Calculated properties

## Sr2MnO4 (I4/mmm), +2.4% equibiaxial strain in (100), other strain components zero
DFT-r2SCAN results
remark: not the ground state
largest local magnetic moment (spin contribution): 2.597 Bohr magnetons
strain energy per atom: 14.22 meV per atom
direction-averaged in-plane stress σ_ip (positive for tension): 6.869 GPa
experiment: unstrained Sr2MnO4 (K2NiF4 type, I4/mmm): ordered moment 2.42 μB (for Mn, along c, neutron diffraction)

## Li3UO4 (I4/mmm)
r²SCAN+SOC results
largest local magnetic moment (spin contribution): 1.058 Bohr magnetons
magnitude of the largest atomic orbital magnetic moment: 0.491 Bohr magnetons